HSE run on K2Cd2STe2 (space group C2/m), Cl substituting for S, 1 in 4 finished: theoretical width of the largest electronic gap close to E_F = 2.223 eV, theoretical electronic gap between occupied and empty levels = 0.000 eV
DD-r2SCANH run on Al4N3P (space group Cmc21, #36) finished: theoretical width of the largest electronic gap close to E_F = 3.377 eV, theoretical electronic gap between occupied and empty levels = 3.377 eV
r2SCAN+D4 run on ordered Cd0.8Zn0.2S0.8Te0.2 (space group R3m, #160), Cu on the Cd site (CuCd) (site 4 of 4), on 1 of 16 sublattice sites (remark: doubtful: the moment doesn't fit the electron count, so bands are partly filled on this k-mesh) finished: theoretical width of the largest electronic gap close to E_F = 0.577 eV, theoretical electronic gap between occupied and empty levels = 0.000 eV
SG4 run on Pb8S3SeTe4 (space group R-3m), neutral Pb vacancy (next to 3 S and 3 Te), 32-atom cell finished: theoretical width of the largest electronic gap close to E_F = 0.665 eV, theoretical electronic gap between occupied and empty levels = 0.000 eV
HSE run on scheelite-type BaWO4 (space group I41/a), Sc substituting for Ba, 1 in 8 finished: theoretical width of the largest electronic gap close to E_F = 4.280 eV, theoretical electronic gap between occupied and empty levels = 0.995 eV, total spin magnetic moment of the cell = 1 Bohr magnetons, largest local magnetic moment (spin contribution) = 0.567 Bohr magnetons
r2SCAN+rVV10 run on α-SrSiO3 (space group C2/c), Lu substituting for Sr (site 2 of 2), 1 in 6 finished: theoretical width of the largest electronic gap close to E_F = 5.072 eV, theoretical electronic gap between occupied and empty levels = 0.000 eV
vdW-DF2 run on Cs2RbK2CuSb2 (space group R-3m, #166) finished: theoretical width of the largest electronic gap close to E_F = 0.859 eV, theoretical electronic gap between occupied and empty levels = 0.859 eV
DFT-LDA run on ReOCl4 (space group I4, #79), P on the O site (PO), on 1 of 5 sublattice sites (remark: doubtful) finished: theoretical width of the largest electronic gap close to E_F = 0.624 eV